Computed values

Task: estimate the HSE06 on r²SCAN geometries result for an O atom (bonded to 1 Ga and 3 Zn at 1.93 to 2.02 Å) in low-density amorphous InGaZnO$_4$ (5.53 g/cm³) (defect-free quenched configuration #7) (remark: such values missed their lab check; a learned potential made the glass).
Answer: quadrupole coupling C_Q of ¹⁷O 2.31 MHz